DFT results

r²SCAN + one-dimensional multiphonon theory with HSE06 coupling predicts that a Se-on-O substitution in m-ZrO2 (on the O site with 4 Zr neighbours at a mean 2.21 Å, net spin 0 μB at charge +4 and 1 μB at charge +3, in a metastable form at charge +3) (remark: it has rearranged away from the named sites; one charge is never the lowest (negative U); the carrier changes its orbital on the way; from an extrapolated curve; near or past the s-wave limit, so it only shows fast capture; such values missed their lab check badly, and real capture can be far faster) has a direct nonradiative multiphonon electron capture cross section at room temperature, initial charge state +4 of 1.1e-13 cm². PBE0-D3(BJ)//ωB97X-D3(BJ) (ωB97X-V for some structures) predicts that the reactant complex of the gas-phase ligand exchange Ni(tmeda)Cl2 + Al(CH3)3 → Ni(tmeda)(CH3)Cl + Al(CH3)2Cl (triplet; tmeda: tetramethylethylenediamine) (remark: not checked against measurements) has a ΔH_298 with respect to the isolated reactants of -77.2 kJ/mol. r2SCAN meta-GGA gives a Cu-on-Al substitution in cubic GaAl3P4 (space group #215) (an ordered alloy) a Bader charge on Cu for defect charge state q = +1 of 0.40 e and a Bader charge on Cu for defect charge state q = -2 of 0.27 e. LAK on r²SCAN geometries predicts that an O atom (bonded to 1 In, 1 Ga and 1 Zn; 3.37 Å from the defect) at interstitial H (charge -1; as a hydroxyl; nearest metals Zn at 2.3 Å, In at 2.4 Å, In at 2.5 Å, In at 3.0 Å and In at 3.2 Å) in amorphous In-Ga-Zn oxide (In:Ga:Zn = 3:1:1) (remark: such values missed their lab check; a learned potential made the glass; it may ionize in a larger cell; metals trap two of the electrons, and in HSE06 such forms are almost never as stable as charge +1) has a NQCC C_Q for ¹⁷O of 5.38 MHz. HSE06 hybrid DFT gives a Pd-on-In substitution in c-In2O3 (charge 0, spin 1/2, on the In site with 6 O at a mean 2.18 Å, about Ci symmetry, nucleus: In with 6 O at 2.12 to 2.23 Å, 3.81 Å from the atom with the most spin, mean of 2 alike) a C_Q(¹¹⁵In) of -121 MHz, a quadrupolar asymmetry parameter η_Q of 0.75 and a N↑ − N↓ in the atom's Voronoi cell of 0.001 electrons. r2SCAN meta-GGA predicts that a Ca–N defect pair (Ca_{La}–N_{O}) in rhombohedral LaAlO3 (in its lowest form at each charge) (remark: rough, as the host's stress is far from linear; depends on the cell's size; not checked against measurements) has a V_rel (q = +3, E_F = VBM) of 9.3 Å³ and a relaxation volume for q = +3, E_F at the CBM of 6.5 Å³. ωB97M-V//r²SCAN+rVV10 predicts that EtSH adsorbed on GaN(10-10), with one NH2 on each top Ga and one H on each top N (coverage 1.01 per nm², intact) (remark: not checked against measurements) has a binding energy to the surface (negative if bound) of -0.48 eV. transition-state theory with Eckart tunneling on PBE0-D3(BJ)//ωB97X-D3(BJ) gives the gas-phase protolysis Cu(P(CH3)3)Cp + HI → Cu(P(CH3)3)I + CpH (remark: the same calculation in ωB97M-V missed its lab check on rates) a log₁₀ of the rate coefficient in cm³ molecule⁻¹ s⁻¹ at 100 °C in the high-pressure limit of -13.1, a log₁₀ of the rate coefficient in cm³ molecule⁻¹ s⁻¹ at 200 °C in the high-pressure limit of -13.3, a log₁₀ of the rate coefficient in cm³ molecule⁻¹ s⁻¹ at 300 °C in the high-pressure limit of -13.4 and a log₁₀ of the rate coefficient in cm³ molecule⁻¹ s⁻¹ at 400 °C in the high-pressure limit of -13.4. r²SCAN+rVV10//rev-vdW-DF2 predicts that the reaction Ni(dmap)* → Ni* + dmap* on Al/Ni-terminated NiAl(110) precovered with 5.3 Al(CH3) per nm² (0.94 nm² cell, dmap: 1-dimethylamino-2-propoxide) (remark: the same calculation in rev-vdW-DF2 missed its lab check on clean surfaces' barriers; the saddle has no imaginary mode on a rigid slab; a lower path may have been missed; DFT didn't follow the whole path) has an activation energy from the adsorbed reactant of 0.57 eV. LAK on r²SCAN geometries predicts that a Ga atom (neighbours O at 1.82, 1.93, 2.00 and 2.15 Å; H at 1.62 Å; nearest metal In at 2.92 Å; 1.62 Å from the defect) at an O vacancy holding one H (charge +1; as H on metal; the missing O was bonded to 2 In, 1 Ga and 1 Zn; nearest metals Ga at 1.8 Å, Zn at 2.1 Å, In at 2.2 Å, In at 2.5 Å and In at 3.4 Å) in amorphous phase of In-Ga-Zn-O with 3:2:1 cation stoichiometry (remark: such values missed their lab check; a learned potential made the glass) has a quadrupole interaction constant C_Q of the ⁷¹Ga nucleus of -29.7 MHz and a η_Q of 0.16. r²SCAN+rVV10 gives an N atom (in a molecule with no bond to the surface; bonded to 2 C and W; one of 2 alike) of intact adsorbed W(NtBu)2(NMe2)2 on (101)-oriented α-cristobalite SiO2 with surface concentrations of 2.4 × 10¹⁴ OSi(CH3)3/cm² and 2.4 × 10¹⁴ OH/cm² (coverage 0.61 per nm²) (remark: one of several forms of this termination) a d_N-C of 1.45 Å, a d_N-W of 1.97 Å and a vertical offset Δz from the highest non-H atom of the pre-adsorption surface of 0.3 Å. B3LYP-D4/C-PCM predicts that the eighth intermediate in the aqueous cleavage of the Si-N bond of Si(NH2)3-N(SiH3)2 (a cluster model of silicon nitride) by HF with H3PO4 (3 further explicit waters, etchant at 1 mol/L, its parts already together, associative path; at this point: adduct) has an internuclear distance of the scissile Si–N bond to the leaving group of 1.808 Å. r2SCAN meta-GGA gives Rh migration by the vacancy mechanism in ZrN (space group Fm-3m) (on Zr's site, paired with a vacancy of Zr) (remark: not checked against measurements; activation energies built on it missed their lab check) a migration barrier in all three dimensions of 2.54 eV and a peak energy of the highest impurity–vacancy exchange step, measured from the most strongly bound impurity–vacancy pair of 2.54 eV. r²SCAN on HSE06 geometries gives a Ga–H defect pair (Ga_{Mg}–H_{i}) in MgO (charge +1, spin 1/2, about C4v symmetry, nucleus: H with 1 O at 1.03 Å and 1 Ga at 1.70 Å, part of the defect and with the most spin) (remark: this charge is never the stable one) an isotropic ¹H HFCC a_iso of 71.4 MHz, an electron–nuclear dipolar coupling A_dip of ¹H (A∥ = A_iso + 2A_dip) of 43.4 MHz and a N↑ − N↓ in the atom's Voronoi cell of 0.256 electrons. r²SCAN molecular dynamics gives the recoil ejection of AlO from the surface of initially bare Al(111), then modified (added O: 7.3 per nm²) (kick along the outward normal to the group AlO as a whole with ligands that it shared with its neighbours, which has 8 Al-Al, 1 Al-O and 2 O-Al bonds to the surface and whose Al lies 0.70 Å below the highest atom, 0.83 nm² cell at 0 K, one trajectory after a recoil of 11.66 eV, the departing fragment being the kicked atoms with any ligands that hung on them, less any that have broken away) a maximum restoring force on the departing fragment of 3.63 eV/Å and a height gained by the departing fragment at the maximum pull-back force of 1.43 Å. HSE06 ΔSCF on r²SCAN geometries predicts that a Ga atom (with a share of the trapped electrons; neighbours O at 1.87, 1.90 and 1.91 Å; nearest metal Ga at 2.54 Å; 1.59 Å from the defect) at an O vacancy with one H 2.2 Å away (charge -1; as H on metal; the missing O was bonded to 2 Ga and 1 Zn; the metals nearest to the vacant site are Ga at 1.6 Å, Ga at 1.6 Å, Zn at 2.1 Å, Ga at 3.2 Å and Zn at 3.4 Å) in amorphous phase of InGaZnO4 (3 K/ps quench) (remark: not checked against measurements; a learned potential made the glass; metals trap two of the electrons, and in HSE06 such forms are almost never as stable as charge +1; without the cell's charged background, about 0.2 eV higher per unit of positive charge) has a ΔBE(Ga 2p) relative to the Ga mean in the defect-free film of -0.33 eV.